DFT results

HSE06 run on orthorhombic Sr₃Al₂N₄ (strontium aluminum nitride) (space group Pnna) finished: calculated Eg = 3.06 eV
r²SCAN+U run on triclinic Al₃TaMo₄O₂₀ (aluminum tantalum molybdenum oxide) (space group P-1) finished: average volume per atom = 14.1 Å³ per atom